Calculations on the Sc3RuAl3Sn2(10-10) surface [No. 189] (slab thickness = 6.0 Å) with PBEsol+DMFT yield a largest persistent d-electron local moment in the paramagnet of 0.054 μB, a maximum equal-time d-shell moment of 1.433 μB and a mass enhancement m*/m of 1.011.